DFT results

Crystal & Space group & Theory & Remark & net magnetic moment μ [Bohr magnetons per atom] \\
\hline
Al1 Cr1 Mn1 Os1 & F$\bar{4}$3m & r2SCAN meta-GGA & - & 0.00 \\
Np1 O3 Tl1 & P4/mbm & r2SCAN meta-GGA & - & 0.40 \\
M'-erbium tantalate & - & r2SCAN meta-GGA & 4f moments left out & 0.00 \\
Co1 La2 O6 Tc1 & P2$_{1}$/c & r2SCAN+U & - & 0.00 \\
Ni1 O8 Sb2 Tl1 & Immm & r2SCAN meta-GGA & - & 0.00 \\
Cr7 Na8 O16 W1 & P2/m & r2SCAN+U & - & 0.00 \\
I1 N1 Y1 & P2$_{1}$/c & r2SCAN+rVV10 & - & 0.00 \\
MgBeMnO4 & Pnma & r2SCAN+U & the magnetic order is undecided & 0.43 \\